Calculations on the (110) surface plane of TiTaWAl (P4mm, no. 99) (9.2 Å thin film) with r²SCAN yield a density of electronic states g(E) within roughly 0.2 eV on either side of the Fermi level of 0.699 states/eV per atom.

Calculations on a (001) surface slab of Sc6Ag5Sn (around 7 Å thick, {110} surface in the parent cubic setting, substitutional Mg on the outermost Ag sites) with PBEsol yield a density of electronic states g(E) within roughly 0.2 eV on either side of the Fermi level of 1.466 states/eV per atom.